r2SCAN+rVV10 gives TiMo2Se4S2 in P3m1 a 3d-projected local density of states at the Fermi level per eV per titanium atom of 1.15, a 4d-projected local density of states at the Fermi level per eV per molybdenum atom of 0.068, a 4p-projected local density of states at the Fermi level per eV per selenium atom of 0.019 and a 3p-projected local density of states at the Fermi level per eV per sulfur atom of 0.10.
r²SCAN gives MgRh6Ge4 in #187 a 4d-projected local density of states at the Fermi level per eV per rhodium atom of 0.54, a 4s-projected local density of states at the Fermi level per eV per germanium atom of 0.049 and a 4p-projected local density of states at the Fermi level per eV per germanium atom of 0.14.
r²SCAN predicts that Sc2RhAg in #123 has a 3d-projected local density of states at the Fermi level per eV per scandium atom of 0.64, a 4d-projected local density of states at the Fermi level per eV per rhodium atom of 0.29 and a 4d-projected local density of states at the Fermi level per eV per silver atom of 0.083.
r2SCAN+rVV10 gives Ag4SiTe5 in I4 a 4d-projected local density of states at the Fermi level per eV per silver atom of 0.11, a 3p-projected local density of states at the Fermi level per eV per silicon atom of 0.080, a 5s-projected local density of states at the Fermi level per eV per tellurium atom of 0.011 and a 5p-projected local density of states at the Fermi level per eV per tellurium atom of 0.49.
r²SCAN predicts that Mg2Ir5GaB2 in #127 has a 5d-projected local density of states at the Fermi level per eV per iridium atom of 0.26, a 4s-projected local density of states at the Fermi level per eV per gallium atom of 0.012, a 4p-projected local density of states at the Fermi level per eV per gallium atom of 0.16 and a 2p-projected local density of states at the Fermi level per eV per boron atom of 0.13.
r²SCAN gives ScPd3Cu2 in Cmmm a 3d-projected local density of states at the Fermi level per eV per scandium atom of 0.58, a 4d-projected local density of states at the Fermi level per eV per palladium atom of 0.17 and a 3d-projected local density of states at the Fermi level per eV per copper atom of 0.097.
r²SCAN gives IrZn4 in #15 a 5d-projected local density of states at the Fermi level per eV per iridium atom of 0.62 and a 3d-projected local density of states at the Fermi level per eV per zinc atom of 0.009.
r²SCAN predicts that Zr10CoSb5 in #97 has a 4d-projected local density of states at the Fermi level per eV per zirconium atom of 0.67, a 3d-projected local density of states at the Fermi level per eV per cobalt atom of 0.36, a 5s-projected local density of states at the Fermi level per eV per antimony atom of 0.008 and a 5p-projected local density of states at the Fermi level per eV per antimony atom of 0.080.